Simulation summary

A C atom (in C5H5Ru; bonded to H, 2 C and Ru; one of 5 alike) of the adsorbed product of the step RuCp2 → Ru(C5H5)* + C5H5* on bare Ir(111) (coverage 0.98 per nm²) was studied in RPBE ΔSCF on r2SCAN+rVV10 geometries (remark: not checked against measurements; the product may have lower forms), where its ΔBE(C 1s) vs. C bonded to H, 2 C and Ru in RuCp2(g) after adding Φ of the adsorbate-free surface equals -0.15 eV.
A C atom (in C2H6N; bonded to 3 H and N; one of 2 alike) of the adsorbed product of the step HfCp(NMe2)3 → Hf(C5H5)(NMe2)2* + NMe2* on bare m-HfO2(-111) surface (coverage 0.76 × 10¹⁴ cm⁻²) was studied in r2SCAN ΔSCF on r2SCAN+rVV10 geometries (remark: not checked against measurements; the product may have lower forms), where its XPS C 1s chemical shift referenced to C bonded to 3 H and one N in gaseous tris(dimethylamido)cyclopentadienylhafnium equals -0.81 eV, its initial-state contribution to the C 1s core-level shift relative to C bonded to 3 H and N in gas-phase HfCp(NMe2)3 equals 0.16 eV and its relaxation contribution to the C 1s XPS chemical shift relative to carbon bonded to 3 H and one N in gas-phase tris(dimethylamido)cyclopentadienylhafnium equals -0.97 eV.